a-Si3N4 slab terminated by NH2 (4.3 nm⁻²) and NH (4.3 nm⁻²), reaction N-[C6H12BO2]* + Hf(NMe2)4 → N-Hf(NMe2)3* + [C6H12BO2]NMe2 (Hf(NMe2)4 = tetrakis(dimethylamido)hafnium) at a full inhibitor layer of pinacolborane (bound by HBpin + H* → BC6H12O2* + H2; 1.7 per nm²), 1.16 nm² cell, gas at 10 Pa | transition-state theory on optB88-vdW//r2SCAN+rVV10 (remark: not checked against measurements; its edge-sharing tetrahedra may be unusually reactive; one patch of a glass that a learned potential made; the slab has a lower form; with estimated vibrations) | log10 of the net rate per site in s⁻¹ at 150 °C, for this reaction in the absence of competing ones: -20.6 | log10 of the net rate per site in s⁻¹ at 250 °C, for this reaction in the absence of competing ones: -18.3 | log10 of the net rate per site in s⁻¹ at 350 °C, for this reaction in the absence of competing ones: -16.7
Cl-covered m-HfO2(-111) (terminal: 2.3 nm⁻², bridging: 6.9 nm⁻²), reaction Ru(dmbd)(CO)3 → Ru(dmbd)(CO)2* + CO (Ru(dmbd)(CO)3 = tricarbonyl(2,3-dimethylbutadiene)ruthenium), 1.31 nm² cell, gas at 10 Pa | transition-state theory on optB88-vdW//r2SCAN+rVV10 (remark: r2SCAN+rVV10 missed its lab check on sticking probabilities; includes the strain of a crowded layer) | log10 of the net rate per site in s⁻¹ at 150 °C, for this reaction in the absence of competing ones: -11.3 | log10 of the net rate per site in s⁻¹ at 250 °C, for this reaction in the absence of competing ones: -9.2 | log10 of the net rate per site in s⁻¹ at 350 °C, for this reaction in the absence of competing ones: -7.7 | log10 of the net rate per site in s⁻¹ at 450 °C, for this reaction in the absence of competing ones: -6.6
a-WO3 surface (4.1 OH nm⁻²) representing the native oxide of tungsten, reaction O-H* + HfCl4 → O-HfCl3* + HCl at a full inhibitor layer of 3-hexyne (bound by hexyne + H* → C6H11*; 2.7 per nm²), 1.46 nm² cell, gas at 10 Pa | transition-state theory on HSE06-D3(BJ)//r2SCAN+rVV10 (remark: not checked against measurements; from a constrained structure, not a true saddle; one patch of a glass that a learned potential made; the products lie above the transition state; the separated products may be too high; with estimated vibrations) | log10 of the net rate per site in s⁻¹ at 150 °C, for this reaction in the absence of competing ones: -8.2 | log10 of the net rate per site in s⁻¹ at 250 °C, for this reaction in the absence of competing ones: -6.7 | log10 of the net rate per site in s⁻¹ at 350 °C, for this reaction in the absence of competing ones: -5.7
clean Mo(110), reaction C8H18O3P* + H2 → OctPO3H2 + H* at a full inhibitor layer of octylphosphonic acid (bound by OctPO3H2 → PC8H18O3* + ½ H2; 5.9 per nm²), 1.54 nm² cell, gas at 10 Pa | transition-state theory on optB88-vdW//r2SCAN+rVV10 (remark: r2SCAN+rVV10 missed its lab check on layers' densities and losses; other bonds change too; the loss may only thin the layer) | log10 of the net rate per site in s⁻¹ at 150 °C, for this reaction in the absence of competing ones: -13.1 | log10 of the net rate per site in s⁻¹ at 250 °C, for this reaction in the absence of competing ones: -10.1 | log10 of the net rate per site in s⁻¹ at 350 °C, for this reaction in the absence of competing ones: -8.0 | log10 of the net rate per site in s⁻¹ at 450 °C, for this reaction in the absence of competing ones: -6.5
amorphous Ta2O5 with 4.7 OH per nm², carrying the product of O-H* + MoO2(acac)2 → O-MoO2(acac)* + Hacac, reaction MoO2(acac)* + H2 → MoHO2* + Hacac, 1.27 nm² cell, gas at 10 Pa | transition-state theory on optB88-vdW//r2SCAN+rVV10 (remark: not checked against measurements; one patch of a glass that a learned potential made; the precursor's own reaction is doubtful; the reference surface relaxed to a lower form; the slab has a lower form) | log10 of the net rate per site in s⁻¹ at 150 °C, for this reaction in the absence of competing ones: -14.0 | log10 of the net rate per site in s⁻¹ at 250 °C, for this reaction in the absence of competing ones: -10.1 | log10 of the net rate per site in s⁻¹ at 350 °C, for this reaction in the absence of competing ones: -7.8 | log10 of the net rate per site in s⁻¹ at 450 °C, for this reaction in the absence of competing ones: -6.3
α-cristobalite SiO2(101) at a coverage of 4.9 Cl nm⁻², reaction RuO4 → RuO4 (which only trades O with the surface, and is left with no bond to it), 1.63 nm² cell, gas at 10 Pa | transition-state theory on HSE06-D3(BJ)//r2SCAN+rVV10 (remark: r2SCAN+rVV10 missed its lab check on sticking probabilities; a product has no bond to the surface, and might desorb; its electronic state is in doubt; other bonds change too; with estimated vibrations) | log10 of the net rate per site in s⁻¹ at 150 °C, for this reaction in the absence of competing ones: -30.2 | log10 of the net rate per site in s⁻¹ at 250 °C, for this reaction in the absence of competing ones: -24.4 | log10 of the net rate per site in s⁻¹ at 350 °C, for this reaction in the absence of competing ones: -20.4 | log10 of the net rate per site in s⁻¹ at 450 °C, for this reaction in the absence of competing ones: -17.5
Mo native oxide, modeled as a-MoO3 with 4.1 OH/nm², reaction O-H* + Ru(EtCp)2 → O-Ru(EtCp)* + EtCpH (Ru(EtCp)2 = bis(ethylcyclopentadienyl)ruthenium) at a full inhibitor layer of butanethiol (bound by BuSH + OH* → C4H9S* + H2O; 4.1 per nm²), less one molecule per cell,, 1.46 nm² cell, gas at 10 Pa | transition-state theory on rev-vdW-DF2//r2SCAN+rVV10 (remark: not checked against measurements; a spectator ligand has slipped on or left its metal; from a constrained structure, not a true saddle; its electronic state is in doubt; one patch of a glass that a learned potential made; other bonds change too; with estimated vibrations) | log10 of the net rate per site in s⁻¹ at 150 °C, for this reaction in the absence of competing ones: -15.9 | log10 of the net rate per site in s⁻¹ at 250 °C, for this reaction in the absence of competing ones: -13.1 | log10 of the net rate per site in s⁻¹ at 350 °C, for this reaction in the absence of competing ones: -11.1
clean Cu(111), reaction [C8H17O3P]H* + Hf(NMe2)4 → [C8H17O3P]Hf(NMe2)3* + HNMe2 (Hf(NMe2)4 = tetrakis(dimethylamido)hafnium) at a full inhibitor layer of octylphosphonic acid (bound by OctPO3H2 → PC8H18O3* + ½ H2; 5.4 per nm²), less one molecule per cell,, 1.48 nm² cell, gas at 10 Pa | transition-state theory on r2SCAN+rVV10 (remark: not checked against measurements; from a constrained structure, not a true saddle; the final products' energy is unknown; the reference layer relaxed to a lower form; with estimated vibrations) | log10 of the net rate per site in s⁻¹ at 150 °C, for this reaction in the absence of competing ones: -47.3 | log10 of the net rate per site in s⁻¹ at 250 °C, for this reaction in the absence of competing ones: -39.3 | log10 of the net rate per site in s⁻¹ at 350 °C, for this reaction in the absence of competing ones: -33.9